DFT results

Calculations on the gas-phase reaction Zn(NMe2)2 + H2O → Zn(NMe2)(OH) + HNMe2 with transition-state theory on r2SCAN-D4//PBE0-D3(BJ) (remark: not checked against measurements; the saddle lies below the separated products; the reactants first form a complex; the barrier from the reactants' complex may be much higher) yield a log10 k_eff (s⁻¹) per molecule at 100 Pa co-reactant pressure and 200 °C of 6.6, a log10 k_eff (s⁻¹) per molecule at 100 Pa co-reactant pressure and 300 °C of 6.0 and a log10 k_eff (s⁻¹) per molecule at 100 Pa co-reactant pressure and 400 °C of 5.6. Calculations on the aqueous cleavage of the Ge-O bond of GeH(GeH3)2-OH (a cluster model of germanium) by HF with H3O⁺ (3 further explicit waters, etchant at 1 mol/L, its parts already together, associative path) with ωB97M-V/C-PCM//B3LYP-D4 (remark: this method missed its lab check; a structure keeps a stray imaginary mode) yield a ΔG_TS1 referenced to the separate reactants (Ge–F bond making and H transfer, T = 25 °C) of 24.8 kJ/mol. With scalar-relativistic r2SCAN, we obtain for a pair of neutral Os and Pb atoms in vacuum (lowest electronic state found, spin-unrestricted) a total spin squared ⟨S²⟩ at an interatomic distance of 0.45 Å of 3.00, a total spin squared ⟨S²⟩ at an interatomic distance of 0.5 Å of 2.00, a total spin squared ⟨S²⟩ at an interatomic distance of 0.6 Å of 0.00, a total spin squared ⟨S²⟩ at an interatomic distance of 0.7 Å of 0.00, a total spin squared ⟨S²⟩ at an interatomic distance of 0.8 Å of 0.00 and a total spin squared ⟨S²⟩ at an interatomic distance of 0.9 Å of 0.00. Calculations on an N dangling bond bonded to three Ga, close to the interface of SiO2 on polar GaN faces (1.1 Å into the GaN from interface 2, the N face, (000-1), of GaN against SiO2) with TASK (remark: one site in one model; one charge is only metastable; the same calculation in HSE06 failed its lab check on Si and SiC) yield an E(+1/0) − EV, with EV of GaN of -0.84 eV.